[r2SCAN] Ra2CaWO6 (Fm-3m), (110) surface, 12.0 Å film: ⟨d_NN⟩ = 2.146 Å, slab thickness between the outermost nuclei = 11.43 Å, minimum nearest-neighbour distance = 1.814 Å
[r2SCAN] AlAu3Pd (C2/m), (110)-oriented surface, 11.4 Å thick film: ⟨d_NN⟩ = 2.569 Å, slab thickness between the outermost nuclei = 10.69 Å, minimum nearest-neighbour distance = 2.419 Å
[HSE06] PtLaSbO6 (P312), (11-20)-oriented surface, 10.5 Å thick film: ⟨d_NN⟩ = 1.988 Å, slab thickness between the outermost nuclei = 9.765 Å, minimum nearest-neighbour distance = 1.869 Å
[r2SCAN] Sn6AuPt2 (P-31m), (10-10)-oriented surface, 5.8 Å thick film: ⟨d_NN⟩ = 2.602 Å, slab thickness between the outermost nuclei = 3.621 Å, minimum nearest-neighbour distance = 2.582 Å
[r2SCAN] Au4Nb (I4/mmm), (101)-oriented surface, 11.4 Å thick film: ⟨d_NN⟩ = 2.795 Å, slab thickness between the outermost nuclei = 11.18 Å, minimum nearest-neighbour distance = 2.737 Å
[r2SCAN] VTi (P4/nmm), (001)-oriented surface, 6.4 Å thick film: ⟨d_NN⟩ = 2.603 Å, slab thickness between the outermost nuclei = 4.391 Å, minimum nearest-neighbour distance = 2.573 Å
[r2SCAN] MoZr2Ge2 (P4/mbm), (101)-oriented surface, 9.9 Å thick film: ⟨d_NN⟩ = 2.612 Å, slab thickness between the outermost nuclei = 9.309 Å, minimum nearest-neighbour distance = 2.488 Å
[r2SCAN] Zr4RuAlC2 (P-6m2), (11-20) surface, 8.1 Å film: ⟨d_NN⟩ = 2.309 Å, slab thickness between the outermost nuclei = 6.617 Å, minimum nearest-neighbour distance = 2.150 Å
[r2SCAN] BaPdZn2 (Cmcm), (001) surface, 3.8 Å film: ⟨d_NN⟩ = 2.694 Å, slab thickness between the outermost nuclei = 2.603 Å, minimum nearest-neighbour distance = 2.546 Å
[r2SCAN] SrAg3Ga2 (C2/m), (100) surface, 14.8 Å film: ⟨d_NN⟩ = 2.700 Å, slab thickness between the outermost nuclei = 12.78 Å, minimum nearest-neighbour distance = 2.457 Å
[r2SCAN] In3Ir2 (P-3m1), (0001)-oriented surface, 11.0 Å thick film: ⟨d_NN⟩ = 2.740 Å, slab thickness between the outermost nuclei = 9.411 Å, minimum nearest-neighbour distance = 2.720 Å
[r2SCAN] KO3Br (R3m), (11-20)-oriented surface, 5.9 Å thick film: ⟨d_NN⟩ = 1.880 Å, slab thickness between the outermost nuclei = 4.920 Å, minimum nearest-neighbour distance = 1.662 Å
[PBEsol] Sn2CuLi2, (001) film, thickness ≈ 10 Å, Ag substituted for the outermost Li: ⟨d_NN⟩ = 2.624 Å, distance between the outermost atomic planes = 7.810 Å, distance from a substituted site to the nearest host atom in the film = 2.653 Å
[r2SCAN] In2AgNi2 (P-3m1), (0001)-oriented surface, 10.4 Å thick film: ⟨d_NN⟩ = 2.578 Å, slab thickness between the outermost nuclei = 8.982 Å, minimum nearest-neighbour distance = 2.535 Å
[PBEsol] SnRuLa3, (010) film, approximately 7 Å thick, indexed in the ordered unit cell, with Ce on the outermost La sites: ⟨d_NN⟩ = 2.592 Å, distance between the outermost atomic planes = 6.114 Å, distance from a substituted site to the nearest host atom in the film = 2.164 Å
[PBEsol] CaBa2TeO6, (110) film, thickness ≈ 12 Å, S substituted for the outermost O: ⟨d_NN⟩ = 2.158 Å, distance between the outermost atomic planes = 13.00 Å, distance from a substituted site to the nearest host atom in the film = 2.768 Å